Within LDA (CP2K, unrelaxed, minimal basis), the Σ17(410) Cu GB with S_Cu at the loose site is found to have a specific grain boundary resistance of 0.5452 fΩ m².

the bismuth atom moving along the Si⁰–Si³⁺–O pathway in model A of the interface between (001) silicon and SiO2 (entry 1, with Si–Si distance 2.39 Å and Si–O–Si angle 118°) was studied in PET-MAD (a learned potential), where its reaction energy of the hop equals 0.240 eV and its migration energy barrier equals 0.339 eV.

a Σ27(115) grain boundary in Cu, second form, with Si in hole 1 and H in hole 2 was studied in PET-MAD (a learned potential), where its segregation energy per point defect equals 0.0714 eV, its grain boundary energy per unit area equals 0.938 J/m2 and its grain boundary excess volume equals 1.09 angstrom.

a Σ3(111) grain boundary in Co was studied in r²SCAN (our DFT code, on a learned potential's structure), where its specific grain boundary resistance equals 0.224 fΩ m².

Within PET-MAD (a learned potential), Al diffusion along Si⁴⁺–O–Si⁴⁺ in a-SiO2 (model B, crossing 27, ∠Si–O–Si = 137°) is found to have a reaction energy of the hop of -0.139 eV and a migration energy barrier of 1.25 eV.

Within r²SCAN (VASP, relaxed), S for Si in plane 2 (site 4, with 1 Co and 4 Si as neighbours) at a contact of amorphous Co0.50Si0.50 on Si, sample 2 is found to have a bulk-to-site segregation energy of -1.64 eV, a ΔΦ_Bn of -0.553 eV and a volume change on adding the dopant of 6.09 Å^3.

Within LDA (SIESTA, unrelaxed, basis: double-ζ polarised), the Ru (31-40) grain boundary is found to have a specific grain boundary resistance of 0.6671 fΩ m².

Zn hopping along Si³⁺-O-Si⁴⁺ at a Si(001)/SiO2 interface, model B (across 1: Si-O-Si 123°) at +1.4% strain was studied in PET-MAD (a learned potential), where its reaction energy of the hop equals -0.531 eV and its migration energy barrier equals 0.583 eV.

Within HSE06 with spin–orbit coupling, the B-on-Si defect in atomic layer 3 (site 1, next to 4 Si atoms) of the Si/amorphous Ti0.50Si0.50 junction, wide sample 1 is found to have a bulk-to-site segregation energy of -1.14 eV and a ΔΦ_Bn of 0.194 eV.

Within r²SCAN (VASP, relaxed), the Sb-on-Si defect in atomic layer 2 (site 2, next to 4 Si atoms) of the Si/amorphous Ni0.50Si0.50 junction, sample 4 is found to have a bulk-to-site segregation energy of -0.828 eV, a ΔΦ_Bn of -0.386 eV and a volume change on adding the dopant of 8.08 Å^3.

the Si-doped Rh Σ11(113) GB (tight substitutional site, 2× cell) was studied in PET-MAD (a learned potential), where its segregation energy per point defect equals -0.102 eV, its grain boundary energy per unit area equals 0.363 J/m2 and its grain boundary excess volume equals 0.662 angstrom.

Cu Σ5(210) GB + 2 O_i (sites 1, 2) in a ×2 cell was studied in r2SCAN, where its segregation energy per point defect equals -1.12 eV, its grain boundary energy per unit area equals -0.245 J/m2 and its grain boundary excess volume equals 0.809 angstrom.